Compound & System & Theory & Remark & Energy barrier to migration with the cell volume changed hydrostatically by +1.5% [eV] & Migration energy at +2% biaxial strain in the (001) plane [eV] \\
\hline
sinoite (disilicon dinitride oxide) & Be$_{i}$ diffusion, path: the lowest for long-range travel along one line, charge +2 & r2SCAN & a rival form or path lies close; it may have changed its form; not checked against measurements & 1.174 & 1.200 \\